DFT results

Task: estimate the r²SCAN result for MoZn (I4/mmm).
Answer: resistivity–mean free path product along the worst axis 29.5 ×10⁻¹⁶ Ω m²

Task: estimate the r²SCAN result for Gd<sub>5</sub>Mg<sub>3</sub> (P4/mmm).
Answer: resistivity–mean free path product along the worst axis 112 ×10⁻¹⁶ Ω m² and transport spin polarization -18 %

Q: What does r²SCAN give for Sc<sub>5</sub>Ru<sub>3</sub> (P6<sub>3</sub>/mcm)?
A: The resistivity–mean free path product along the worst axis is 34.5 ×10⁻¹⁶ Ω m².

Q: What does r²SCAN give for MnRh<sub>3</sub> (Cmmm)?
A: The resistivity–mean free path product along the worst axis is 8.87 ×10⁻¹⁶ Ω m².

Task: estimate the r²SCAN result for HfTa<sub>2</sub>B<sub>6</sub> (P6/mmm).
Answer: resistivity–mean free path product along the worst axis 8.34 ×10⁻¹⁶ Ω m²

Task: estimate the r²SCAN result for LaCu<sub>3</sub>Al<sub>2</sub> (Cmmm).
Answer: resistivity–mean free path product along the worst axis 14.6 ×10⁻¹⁶ Ω m²

Q: What does r²SCAN give for YIr<sub>2</sub>Al<sub>3</sub> (P6/mmm)?
A: The resistivity–mean free path product along the worst axis is 24.6 ×10⁻¹⁶ Ω m² and the transport spin polarization is -7 %.

Task: estimate the r²SCAN result for Ca8Ga2Sn (C2/m).
Answer: resistivity–mean free path product along the worst axis 57.1 ×10⁻¹⁶ Ω m² and transport spin polarization 48 %

Q: What does r²SCAN give for Zr<sub>4</sub>W<sub>2</sub>Al<sub>3</sub>C<sub>3</sub> (C2/c)?
A: The resistivity–mean free path product along the worst axis is 51.0 ×10⁻¹⁶ Ω m².

Task: estimate the r²SCAN result for CaYGa<sub>2</sub> (Amm2).
Answer: resistivity–mean free path product along the worst axis 115 ×10⁻¹⁶ Ω m²

Task: estimate the r²SCAN result for Ag<sub>3</sub>In<sub>2</sub>Ga<sub>5</sub> (C2/c).
Answer: resistivity–mean free path product along the worst axis 23.1 ×10⁻¹⁶ Ω m²

Q: What does r2SCAN+rVV10 give for Au<sub>2</sub>Bi<sub>2</sub>Sb (R-3m)?
A: The resistivity–mean free path product along the worst axis is 9.06 ×10⁻¹⁶ Ω m².